Simulation summary

Task: estimate the PBEsol on r2SCAN+rVV10 geometries result for a free-standing (010) slab of polar orthorhombic (Pca21) HfO2 with 6 cation layers (polar axis c, 2×1 cell, bare, doped with 1 Al for Hf and 1 interstitial H per 53 Å² cell, dopants in the outermost cation layer at the face with the higher vacuum level before doping) (remark: not checked against measurements).
Answer: solution energy E_sol of Al from corundum and H2O, with release of monoclinic HfO2 -0.959 eV per Al and ΔE_vac(doped) − ΔE_vac(undoped), both taken as the originally higher-E_vac face minus the originally lower one -0.92 eV

Q: What does LDA on r2SCAN+rVV10 geometries give for a free-standing (001) slab of polar orthorhombic (Pca21) ZrO2 with 6 cation layers (polar axis c, 1×2 cell, 2 OH⁻ on the positive face and 2 H⁺ on the negative face, co-doped with 1 Al for Zr and 1 F for O per 53 Å² cell, dopants in the middle layers) (remark: not checked against measurements; includes a rearrangement of a face)?
A: The E_sol per Al (corundum + HF → monoclinic ZrO2 + H2O) is -0.232 eV per Al.